First-principles data

At the DD-PBE0 on HSE06 geometries level, the complex formed by a substitutional Se impurity and a substitutional Bi impurity (Se_Si–Bi_Si) in silicon (Si) (charge 0, spin 1/2, about C3v symmetry, nucleus: Si with 4 Si at 2.34 to 2.36 Å, 5.79 Å from the atom with the most spin, mean of 3 alike) (remark: probably depends on the cell's size; the isotropic part lacks core polarization) shows a ²⁹Si isotropic hyperfine coupling constant of -19.2 MHz and a ²⁹Si dipolar hyperfine coupling T (A∥ = a_iso + 2T) of -0.48 MHz.
According to PBEsol on HSE06 geometries, Au on Si's site in 4H-SiC (P63mc) (4H polytype, charge +1, spin 1, on the hexagonal site of Si, about Cs symmetry, nucleus: Si with 4 C at 1.86 to 1.89 Å, 3.78 Å from the atom with the most spin, mean of 2 alike) (remark: the ground state is unsure; the isotropic part lacks core polarization) has a ²⁹Si isotropic hyperfine coupling constant of 6.05 MHz and a ²⁹Si dipolar hyperfine coupling T (A∥ = a_iso + 2T) of -0.21 MHz.